| Formula | Symmetry | Case | Theory | Remark | Result |
|---|---|---|---|---|---|
| ZnFeNiO4 | Imma | - | PBE | - | density of states within about 0.4 eV of the Fermi energy 0.441 states/eV per atom; largest atomic spin magnetic moment 1.298 Bohr magnetons |
| Cr2MoO9 | Cmmm, #65 | on the lattice of W2MoO9 | PBEsol | - | density of states within about 0.4 eV of the Fermi energy 0.403 states/eV per atom; DOS spin polarization near EF -21.13 %; largest atomic spin magnetic moment 0.172 Bohr magnetons |
| NbTi3O8 | C2/m, #12 | - | LAK | doubtful | density of states within about 0.4 eV of the Fermi energy 0.360 states/eV per atom |
| Au10InBi | C2, #5 | -1.5% biaxial strain in the (100) plane | PBE | - | density of states within about 0.4 eV of the Fermi energy 0.289 states/eV per atom; E_strained − E_unstrained 4.245 meV/atom; average in-plane stress (tensile positive) -2.446 GPa |
| FePt3Ni2 | P2/m, #10 | +1.6% biaxial strain in the (001) plane | PBEsol | - | density of states within about 0.4 eV of the Fermi energy 1.238 states/eV per atom; DOS spin polarization near EF -33.58 %; largest atomic spin magnetic moment 2.941 Bohr magnetons; E_strained − E_unstrained 8.890 meV/atom; average in-plane stress (tensile positive) 6.767 GPa |
| vanadium(IV) oxide(R) | - | no spin | PBE | - | density of states within about 0.4 eV of the Fermi energy 0.753 states/eV per atom |
| tungsten semicarbide | Pbcn, #60 | +1.6% uniaxial strain along [001] | PBE | - | density of states within about 0.4 eV of the Fermi energy 0.473 states/eV per atom |
| Fe3Co2Ni | P2/m, #10 | -1% biaxial strain in the (100) plane | PBE | - | density of states within about 0.4 eV of the Fermi energy 0.884 states/eV per atom; DOS spin polarization near EF -65.14 %; largest atomic spin magnetic moment 2.741 Bohr magnetons; E_strained − E_unstrained 2.746 meV/atom; average in-plane stress (tensile positive) -3.604 GPa |
| MnCo6Ni5 | P3m1, #156 | - | PBE | - | density of states within about 0.4 eV of the Fermi energy 1.198 states/eV per atom; DOS spin polarization near EF -41.89 %; largest atomic spin magnetic moment 1.727 Bohr magnetons |
| Ta6ZrC7 | Immm, #71 | - | LDA | - | density of states within about 0.4 eV of the Fermi energy 0.308 states/eV per atom |
| MnNi3Al2 | I4/mmm | I4/mmm order with 67% unlike pairs | PBEsol | - | density of states within about 0.4 eV of the Fermi energy 0.598 states/eV per atom; DOS spin polarization near EF -22.41 %; largest atomic spin magnetic moment 3.256 Bohr magnetons; ΔE relative to the P4/mmm configuration -34.72 meV/atom |
| NbWZr2Se8 | P3m1, #156 | at 6 GPa | PBE+D3(BJ) | - | density of states within about 0.4 eV of the Fermi energy 0.409 states/eV per atom |
| TaNb2N3 | C2/m, #12 | - | WC | - | density of states within about 0.4 eV of the Fermi energy 0.192 states/eV per atom |
| W2Mo5N7 | P-6m2 | +1% biaxial strain in the (0001) plane | PBEsol | - | density of states within about 0.4 eV of the Fermi energy 0.551 states/eV per atom; E_strained − E_unstrained 4.292 meV/atom; average in-plane stress (tensile positive) 6.935 GPa |
| CaIn2 | P63/mmc, #194 | - | optB88-vdW | - | density of states within about 0.4 eV of the Fermi energy 0.196 states/eV per atom |
| ordered Sn0.5Si0.5Ge4C | Cm, #8 | +1.6% biaxial strain in the (010) plane | PBE | - | density of states within about 0.4 eV of the Fermi energy 0.106 states/eV per atom |
| PbSi3C3Sn | P3m1, #156 | on the lattice of GeSi3C3Sn | rev-vdW-DF2 | - | density of states within about 0.4 eV of the Fermi energy 0.231 states/eV per atom |
| Pd2Au2In3Sn | Amm2, #38 | +2.4% uniaxial strain along [001], other dimensions held | PBEsol | - | density of states within about 0.4 eV of the Fermi energy 0.342 states/eV per atom; tension-positive uniaxial stress 3.559 GPa |
| NiAg4 | C2/m, #12 | - | r²SCAN | - | density of states within about 0.4 eV of the Fermi energy 0.473 states/eV per atom |
| Co3In2Te2 | R-3m, #166 | no spin | PBEsol | - | density of states within about 0.4 eV of the Fermi energy 1.026 states/eV per atom; energy relative to the ferromagnetically initialized state 11.49 meV per Co atom |
| HfW3Mo2N6 | P-3m1, #164 | at 4 GPa | LDA | - | density of states within about 0.4 eV of the Fermi energy 0.378 states/eV per atom |
| WSiC2 | P3m1, #156 | -1.5% uniaxial strain along [11-20] | PBE | - | density of states within about 0.4 eV of the Fermi energy 0.334 states/eV per atom |
| Cd3Sn5Se8 | Fmm2, #42 | - | vdW-DF-C09 | doubtful | density of states within about 0.4 eV of the Fermi energy 0.201 states/eV per atom |
| Mn5Pd | P-3m1, #164 | on the lattice of Co5Pd | PBE | doubtful | density of states within about 0.4 eV of the Fermi energy 1.367 states/eV per atom |
| Ge2SbGaTe5 | P3m1, #156 | P3m1 order with 30% unlike pairs | rev-vdW-DF2 | - | density of states within about 0.4 eV of the Fermi energy 0.357 states/eV per atom; energy per atom referenced to the P3m1-ordered phase with 20% unlike pairs 1.027 meV/atom |
| CoNi2GeSi2 | Pm, #6 | - | SCAN | - | density of states within about 0.4 eV of the Fermi energy 0.240 states/eV per atom |
| WNbS3Te | P-6m2, #187 | -2.4% uniaxial strain along [11-20] | PBE+D3(BJ) | - | density of states within about 0.4 eV of the Fermi energy 0.377 states/eV per atom; E_strained − E_unstrained 5.875 meV/atom; tension-positive uniaxial stress -3.979 GPa |
| sigma-phase Ta2Al | - | - | PBE | - | density of states within about 0.4 eV of the Fermi energy 0.633 states/eV per atom |
| WHfS4 | P-3m1, #164 | - | rev-vdW-DF2 | - | density of states within about 0.4 eV of the Fermi energy 0.119 states/eV per atom |
| Zr4Al3C6 | P63/mmc, #194 | -3% uniaxial strain along [0001] | PBEsol | - | density of states within about 0.4 eV of the Fermi energy 0.095 states/eV per atom; E_strained − E_unstrained 12.30 meV/atom; tension-positive uniaxial stress -10.72 GPa |
| Ti2VCN2 | C2/m | Immm order | r²SCAN | - | density of states within about 0.4 eV of the Fermi energy 0.438 states/eV per atom |
| ordered CuMnP0.25As0.75 | Amm2, #38 | -2% biaxial strain in the (001) plane | PBEsol | not the ground state | density of states within about 0.4 eV of the Fermi energy 0.675 states/eV per atom; DOS spin polarization near EF -16.44 %; largest atomic spin magnetic moment 2.495 Bohr magnetons; E_strained − E_unstrained 4.628 meV/atom |